{"compound": "wurtzite ZnS", "system": "-3% uniaxial strain along [1-100]", "method": "WC", "calculated lowest direct bandgap [eV]": 2.034, "measured": "unstrained ZnS (2H, P63mc): band gap 3.91 eV (2 K, gap at Gamma)"}
{"compound": "Sr2SnO2SeS", "space_group": "Cm", "system": "-0.5% biaxial strain in the (100) plane", "method": "r2SCAN", "total (electronic + ionic) dielectric constant": 16.7}